Computed values

When Ca4SSe7Si2 in No. 6 is calculated with r2SCAN+D3(BJ), the effective mass of electrons is 0.55 m_e.